Calculated properties

r2SCAN run on AgCoSc2 (P4/mmm, no. 123), at 3 GPa finished: lattice constant a = 3.185 Å, lattice constant c = 6.800 Å, density = 6.180 g/cm³, mean distance to the nearest neighbour = 2.767 Å, shortest distance from Co to its first shell of neighbours = 2.708 Å, longest distance from Co to its first shell of neighbours = 2.708 Å
r2SCAN run on NaSr2AcTe2Se2 (P2/m) finished: lattice constant a = 7.960 Å, lattice constant b = 4.555 Å, lattice constant c = 8.002 Å, density = 5.138 g/cm³, mean distance to the nearest neighbour = 3.179 Å, β of the conventional cell = 110.9 °
r2SCAN run on In2SnBi2 (C2/m), +1% biaxial strain in the (100) plane finished: lattice constant a = 9.073 Å, lattice constant b = 5.995 Å, lattice constant c = 11.67 Å, density = 8.504 g/cm³, mean distance to the nearest neighbour = 3.188 Å, shortest distance from Sn to its first shell of neighbours = 3.112 Å
r2SCAN run on AsBiSc2 (P63/mmc, no. 194), at 1.5 GPa finished: lattice constant a = 4.005 Å, lattice constant c = 13.42 Å, density = 6.661 g/cm³, mean distance to the nearest neighbour = 2.803 Å, mean distance from the As site to its 6 nearest neighbours = 2.745 Å